{"compound": "cubic MgCu2", "space_group": "Fd-3m, no. 227", "method": "r2SCAN+rVV10", "net spin moment [μB/atom]": 0.00}
{"compound": "rhombohedral La3Cu2", "space_group": "R-3, no. 148", "method": "DFT (r2SCAN)", "remark": "the magnetic order is undecided", "net spin moment [μB/atom]": 0.13}